Calculated properties

| crystal | case | functional | remark | c-axis optical mass m*<sub>opt</sub> (undoped host, rigid bands, same hole concentration) [m₀] | optical mass for E ⊥ c in the rigid-band model of the undoped crystal at matched hole density [m₀] |
|---|---|---|---|---|---|
| In-doped Si<sub>3</sub>Ge (P-4m2, 1.56% of Ge sites substituted, 1.9×10²⁰ cm⁻³) | ordered-alloy model without spin-orbit coupling, periodic arrangement of neutral dopant atoms, undoped bulk r2SCAN cell dimensions | LAK on r2SCAN geometries | the same calculation in HSE06 missed its lab check | 0.326 | 0.330 |
| 2H-MoSe2 (P63/mmc) with Ta on 3.12% of the Mo sites (5.0×10²⁰ cm⁻³) | bulk layered crystal, periodic array of neutral dopants, at the undoped r2SCAN+rVV10 lattice, no spin-orbit coupling | r2SCAN on r2SCAN+rVV10 geometries | the same calculation in HSE06 missed its lab check | 1.41 | 0.870 |